Calculated properties

1. orthorhombic BeSiN₂ in Pna2₁, silver incorporated on the silicon sublattice, 1 in 8: r2SCAN+D3(BJ)-ATM (remark: doubtful: it includes the strain energy of another functional's geometry) substitution energy E_sub 10.22 eV
2. monoclinic ZrO₂, zinc incorporated on the zirconium sublattice, 1 in 8: DFT-PBEsol substitution energy E_sub 10.54 eV
3. ilmenite-type ZnSiO3 in R-3, Ga substituting for Zn, 1 in 8: DFT-PBEsol substitution energy E_sub 1.74 eV
4. MoFe₂Al in Fm-3m, chromium incorporated on the molybdenum sublattice, 1 in 8: DFT-PBEsol (remark: not the ground state) substitution energy E_sub 0.04 eV
5. TaO₂F in Imma, hafnium incorporated on the tantalum sublattice, 1 in 8: DFT-HSE06 (remark: doubtful) substitution energy E_sub 1.60 eV
6. Ga₆AlSb₇ in P1, cadmium incorporated on the gallium sublattice (site 5 of 6), 1 in 12: DFT-HSE06 (remark: doubtful: it includes the strain energy of another functional's geometry) substitution energy E_sub 0.91 eV
7. In2GaAlAs4 in R3m, Sn substituting for Al, 1 in 4: DFT-r2SCAN (remark: doubtful) substitution energy E_sub 1.52 eV
8. CuIn₂AsS₂ in I-4m2, chlorine incorporated on the sulfur sublattice, 1 in 10: DFT-PBEsol substitution energy E_sub 0.40 eV
9. Cu2ZnSnS4 in Pmn21, Ag substituting for Zn, 1 in 4: vdW-DF2 (remark: doubtful: it includes the strain energy of another functional's geometry) substitution energy E_sub 1.40 eV
10. L10 AuCu in P4/mmm, Ti substituting for Cu, 1 in 16: r2SCAN+SOC substitution energy E_sub -0.77 eV
11. WO₃ in Pbcm, nitrogen incorporated on the oxygen sublattice (site 1 of 3), 1 in 24: DFT-r2SCAN substitution energy E_sub 4.84 eV
12. SrCaZnAs₂ in Cmc2₁, silicon incorporated on the arsenic sublattice (6-fold site), 1 in 12: r2SCAN+SOC substitution energy E_sub 2.46 eV
13. ordered WSe₁.₅Te₀.₅ in P1, sulfur incorporated on the selenium sublattice (site 5 of 6), 1 in 12: r2SCAN+D3(BJ) substitution energy E_sub -0.52 eV
14. Ti₂TaW₂N₅ in P3m1, phosphorus incorporated on the nitrogen sublattice (next to 3 Ta and 3 Ti), 1 in 20: r2SCAN+SOC (remark: doubtful: it includes the strain energy of another functional's geometry) substitution energy E_sub 3.48 eV
15. WAl12 in Im-3, Sn substituting for Al, 1 in 24: AM05 (remark: doubtful: it includes the strain energy of another functional's geometry) substitution energy E_sub 0.46 eV
16. Cs₂LiBiCl₆ in Fm-3m, lead incorporated on the bismuth sublattice, 1 in 4: DFT (LDA) (remark: doubtful: it includes the strain energy of another functional's geometry) substitution energy E_sub 0.86 eV
17. YGa₃ in Pm-3m, lanthanum incorporated on the yttrium sublattice, 1 in 8: DFT-PBEsol substitution energy E_sub 0.39 eV
18. KBO₂ in R-3c, tin incorporated on the boron sublattice, 1 in 12: DFT-HSE06 substitution energy E_sub 5.71 eV
19. TiS in P-6m2, Al substituting for Ti, 1 in 18: SCAN+rVV10 (remark: doubtful: it includes the strain energy of another functional's geometry) substitution energy E_sub 2.85 eV
20. wurtzite-stannite MgCu₂SiSe₄, antimony incorporated on the selenium sublattice (site 1 of 3), 1 in 16: DFT-HSE06 substitution energy E_sub 2.22 eV
21. φ-AgIn₂, gold incorporated on the indium sublattice, 1 in 16: DFT-r2SCAN substitution energy E_sub 0.06 eV
22. La₄GePTe₂ in P2/m, bromine incorporated on the phosphorus sublattice, 1 in 4: SevenNet-l3i5 (machine-learned potential) substitution energy E_sub 0.03 eV
23. Ga₂Al₃O₈ in C2/m, nitrogen incorporated on the oxygen sublattice (site 1 of 3), 1 in 16: DFT-HSE06 (remark: doubtful: this method may have relaxed the cell to another structure than the given one) substitution energy E_sub 5.26 eV
24. Zr3TiSe8 in R-3m, V substituting for Zr, 1 in 6: r2SCAN+D3(BJ) substitution energy E_sub 2.66 eV
25. Bi₂Ge₃O₉ in P6₃/m, gallium incorporated on the germanium sublattice, 1 in 6: DFT-PBEsol substitution energy E_sub 1.53 eV
26. Pt₂AgCuAl₄ in Pmm2, cadmium incorporated on the aluminum sublattice (site 4 of 4), 1 in 16: DFT-r2SCAN substitution energy E_sub 0.77 eV
27. Sn₃PtS₃Se₅ in P3m1, bismuth incorporated on the platinum sublattice, 1 in 4: DFT-HSE06 (remark: doubtful: it includes the strain energy of another functional's geometry) substitution energy E_sub 1.47 eV
28. Hf₅Si₃ in P6₃/mcm, indium incorporated on the silicon sublattice, 1 in 12: r2SCAN+rVV10 substitution energy E_sub 1.86 eV
29. Rb₂LiFeF₆ in Fm-3m, tin incorporated on the iron sublattice, 1 in 4: DFT-r2SCAN (remark: doubtful: two programs disagree under PBEsol) substitution energy E_sub 0.53 eV
30. Pd₃Ni in C2/m, cobalt incorporated on the nickel sublattice, 1 in 8: PET-OMat-S (machine-learned potential) substitution energy E_sub 0.01 eV
31. Mg₃IrZn₈ in P3m1, manganese incorporated on the magnesium sublattice (next to 4 Mg and 12 Zn), 1 in 9: SevenNet-0 (machine-learned potential) substitution energy E_sub 0.45 eV
32. MgZrNb₂O₈ in P2, yttrium incorporated on the zirconium sublattice, 1 in 4: r2SCAN+rVV10 (remark: doubtful: it includes the strain energy of another functional's geometry) substitution energy E_sub 2.45 eV